Simulation summary

formula	space group	case	functional	remark	result
amorphous Ga-Zn oxide (Ga:Zn = 1:5)	-	Ga atom (with a share of the trapped electrons; neighbours O at 1.89, 1.91 and 1.92 Å; nearest metal Zn at 2.68 Å; 1.46 Å from the defect) at an O vacancy (charge 0; the missing O was bonded to 1 Ga and 2 Zn; nearest metals Ga at 1.5 Å, Zn at 1.5 Å, Zn at 1.8 Å, Ga at 3.1 Å and Zn at 3.2 Å)	r2SCAN ΔSCF	not checked against measurements; a learned potential made the glass	Ga 2p chemical shift in binding energy, referenced to the average of all Ga sites in the defect-free film -0.12 eV
the aqueous cleavage of the Zn-O bond of Zn(OH)(H2O)2-OZn(OH)(H2O)2 (a cluster model of an oxide of In, Ga, Zn or Sn, such as IGZO or ITO) by water (helped by NH3)	-	3 further explicit waters, etchant at 1 mol/L, hydrolysis	ωB97M-V/C-PCM//B3LYP-D4	this method missed its lab check; the metal has fewer neighbors than in many solids, so may react far more easily than its film; the metal may hold too few waters; ωB97M-V's barriers on metals are below measured ones; forms with a further bridge, which can be much lower, were left out	Gibbs free energy barrier at 25 °C (largest rise from the reactants or any preceding minimum, including off-path minima) 59.5 kJ/mol; base-10 logarithm of the per-bond Eyring rate in s⁻¹ at 25 °C and an etchant concentration of 1 mol L⁻¹ 2.4
the aqueous equilibrium [Sr(H2O)9]²⁺ + C3H2O4²⁻ ⇌ [Sr(C3H2O4)(H2O)7] + 2 H2O	-	ligand, in any protonation state: malonate	ωB97M-V/SMD//B3LYP-D4 with 12 explicit outer waters	this method missed its lab check; the method's mean absolute error on like measurements is 2.5 log units	log10 of the stability constant at 25 °C 2.5; standard Gibbs free energy of reaction at 25 °C -14.0 kJ/mol
amorphous indium gallium zinc oxide with an atomic ratio of In:Ga:Zn = 4:2:3	-	O atom (bonded to 2 In and 1 Ga; 2.53 Å from the defect) at an O vacancy with one H 2.7 Å away (charge -1; as H on metal; the missing O was bonded to 1 In, 1 Ga and 1 Zn; the metals nearest to the vacant site are Zn at 1.8 Å, In at 1.8 Å, In at 2.8 Å, In at 2.9 Å and Ga at 3.1 Å)	LAK on r2SCAN geometries	such values missed their lab check; a learned potential made the glass; metals trap two of the electrons, and in HSE06 such forms are almost never as stable as charge +1	¹⁷O quadrupolar coupling constant C_Q 4.46 MHz
ordered Hf0.5Zr0.5O2	Pc	fluorine-yttrium pair (F_{O}–Y_{Zr}), polar orthorhombic phase, Hf and Zr in alternate (001) planes, charge +1, spin 1/2, on the O site with 1 Hf and 2 Zr at a mean 2.11 Å, about C1 symmetry, nucleus: Zr with 7 O at 1.99 to 2.27 Å, 3.11 Å from the atom with the most spin	DD-PBE0 on HSE06 geometries	a lower, rearranged state exists	⁹¹Zr quadrupole coupling constant CQ 25.0 MHz; Voronoi spin population of the atom -0.006 electrons
reaction Sc(N(CH3)2)3* → Sc(CH3NCH2)(N(CH3)2)2* + H* on Al/Sc-terminated Al3Sc(111) precovered with 5.4 C2H5 per nm²	-	simulation cell of 2.03 nm² in the surface plane	RPBE//rev-vdW-DF2	the barrier may be too high, as the path starts above the reactants' lowest state	Ea,app (from the gas-phase reactant) 2.25 eV
bixbyite indium oxide	-	gallium-molybdenum pair (Ga_{In}–Mo_{In}), charge +2, spin 1/2, on the In site with 6 O at a mean 2.19 Å and the In site with 6 O at a mean 2.19 Å, about C1 symmetry, nucleus: Mo with 6 O at 1.82 to 2.21 Å, part of the defect and with the most spin	PBEsol on HSE06 geometries	-	Voronoi spin population of the atom 0.622 electrons
N on O's site in amorphous In-Ga-Zn oxide (In:Ga:Zn = 4:1:1)	-	at an O site originally bonded to In at 2.05 Å, In at 2.18 Å, In at 2.26 Å, In at 2.46 Å	HSE06 (relaxed in HSE06)	a learned potential made the glass; not checked against measurements, and a related check on crystals missed; one site in one model	reaction energy for filling the oxygen vacancy with ½N2 (charge state +2 → -1, Fermi level at the CBM, negative if favorable) 2.47 eV